First-principles data

Within r2SCAN+rVV10, (2,4-dimethylpentadienyl)(ethylcyclopentadienyl)ruthenium adsorbed on a full inhibitor layer of butylphosphonic acid (bound by BuPO3H2 + OH* → PC4H10O3* + H2O; 0.7 per nm²) on methylated amorphous SiO2 (a model of SiOCH), with 2.8 Si-CH3 and 1.4 OH per nm² (1.45 nm² cell) (remark: not checked against measurements; one patch of a glass that a learned potential made; the slab may have a lower form) is found to have a molecular adsorption energy, E(surface + molecule) − E(surface) − E(molecule) of -0.86 eV.